First-principles data

Compound; System; Method; Remark; Lower bound of log10 of the Si3N4-to-SiO2 uptake-rate ratio at 150 °C; Lower bound of log10 of the Si3N4-to-SiO2 uptake-rate ratio at 250 °C; Upper-bound log10 uptake-rate ratio Si3N4/SiO2 at 150 °C; Upper-bound log10 uptake-rate ratio Si3N4/SiO2 at 250 °C
amorphous Si3N4 bearing 4.3 NH2 and 4.3 NH nm⁻² compared with amorphous SiO2 bearing 4.1 OH nm⁻²; "initial uptake of HfCl4 after the inhibitor acetylacetone (enol) (100 Pa; a layer with a one-molecule gap in each cell wherever it stays), precursor partial pressure 10 Pa"; transition-state theory on optB88-vdW//r²SCAN+rVV10 (no better than guessing on published processes); "r2SCAN+rVV10 missed its lab check on sticking probabilities; first steps on ideal surfaces, not a film's selectivity; one patch of a glass that a learned potential made; the limits are for a further step that takes 1 s or no time; the slab has a lower form; this approach missed its lab check on selectivity; uptake on Si3N4 may be too high"; -8.6; -7.3; 0.0; 0.0